Simulation summary

With r²SCAN+rVV10, we obtain for a C atom (in C9H17N2O3Ti; bonded to H and 2 C; C-C 1.34 to 1.49 Å) of the adsorbed product of the step O-Ti(C5H5)(NMe2)2* + O3 → O-Ti(NMe2)2(C5H5O3)* (earlier: TiCp(NMe2)3 binds at O-H and loses NMe2 as HNMe2) on α-cristobalite SiO2(101) surface with 4.9 single silanol groups per nm² (0.61 nm⁻² coverage) (remark: the product may have lower forms) an interatomic distance between bonded C and H atoms of 1.08 Å and a Δz above the uppermost heavy atom of the adsorbate-free surface of 2.9 Å.
Calculations on beryllium-doped InSb (F-43m) with a dopant concentration of 9.0×10²⁰ atoms/cm³ (6.25% of the indium replaced) (without spin-orbit coupling, r2SCAN+rVV10 cell size and shape kept as before doping, periodically spaced neutral dopants) with TASK on r²SCAN geometries (remark: not checked against measurements) yield a band velocity at EF normalised to the undoped value after correction for band folding by the dopant array of 0.97, a band-unfolding weight on the Fermi surface of 97 %, a beryllium admixture in the band at the Fermi energy of 0.7 % and a replaced-atom character of the undoped band at the Fermi surface of 1.3 %.
With DFT-r2SCAN, we obtain for substitutional Re on the Zr site in PZT 50/50 (Pb2ZrTiO6) (R3m) a nearest-neighbour distance dNN of Re (neighbour: O), charge 0 of 2.00 Å, a Δr(Re) from the lattice site, q = 0 of 0.15 Å, a nearest-neighbour distance dNN of Re (neighbour: O), charge -1 of 2.00 Å, a Δr(Re) from the lattice site, q = -1 of 0.13 Å, a nearest-neighbour distance dNN of Re (neighbour: O), charge -2 of 2.05 Å and a Δr(Re) from the lattice site, q = -2 of 0.09 Å.
Calculations on interstitial N diffusion in cubic scandium oxide (Ia-3) (path: the lowest for long-range travel, charge +3) with DFT-PBEsol (remark: a rival form or path lies close; not checked against measurements) yield a migration volume (positive if pressure raises the barrier) of -2.9 Å3, a lowest slope of migration energy vs. tensile biaxial strain in the (001) plane among hop orientations of 17 meV/%, a maximum ∂Em/∂ε_biax over orientations, (001) plane, tensile strain positive of 46 meV/%, a smallest signed change in migration barrier per unit tensile strain over all orientations, uniaxial stress along [110] of -29 meV/% and a highest change in migration barrier per unit tensile strain over all orientations, uniaxial stress along [110] of 59 meV/%.
With DFT-r2SCAN, we obtain for substitutional Rh on the Al site in Ti2AlC (P63/mmc) a QTAIM atomic charge q(Rh) of -1.85 e, a Rh magnetic moment of 0.04 μ_B, a relaxation volume of -3.9 Å3, a closest Rh-Ti contact of 2.85 Å and a closest Rh-Al contact of 2.96 Å.
Calculations on Ru on Al's site in wurtzite AlN (P63mc) (charge -1, spin 1, about C3v symmetry, nucleus: N with 4 Al at 1.86 to 1.89 Å, 4.8 Å from the atom with the most spin, mean of 6 alike) with r²SCAN on HSE06 geometries (remark: the ground state is unsure; in a test radical the isotropic part was over 25% off the all-electron value) yield a ¹⁴N isotropic hyperfine coupling constant of 1.43 MHz and an axial part b of the ¹⁴N hyperfine interaction (A∥ = a_iso + 2b) of 0.22 MHz.
Calculations on the reaction Ir(EtCp)(cod)* + O* → Ir(EtCp)* + cyclo[CH(O)CH2CH2CHCHCH2CH2CH]* on Ir(111) precovered with 5.0 O per nm² (1.61 nm² cell, cod: 1,5-cyclooctadiene) with rev-vdW-DF2 (remark: DFT didn't follow the whole path) yield an Ir-C separation at the saddle point for the dissociating bond of 2.12 Å, a TS C···O distance (bond formation) of 3.19 Å, a ν‡ (magnitude of the imaginary frequency, fixed slab) of 122 cm-1, a net QTAIM charge on the adsorbate in the transition state of -0.10 e and a zero-point energy correction to the forward activation energy of -0.11 eV.
Calculations on an O atom (bonded to 2 In and 1 Ga; 2.74 Å from the defect) at an O vacancy holding one H (charge -1; as H on metal; the missing O was bonded to 4 In; nearest metals In at 2.0 Å, In at 2.1 Å, In at 2.3 Å, In at 2.4 Å and In at 3.8 Å) in amorphous In-Ga-O with In:Ga = 1:1 with LAK on r²SCAN geometries (remark: such values missed their lab check; a learned potential made the glass; it may ionize in a larger cell; metals trap two of the electrons, and in HSE06 such forms are almost never as stable as charge +1) yield an electric quadrupole coupling constant C_Q of the O-17 nucleus of 5.31 MHz.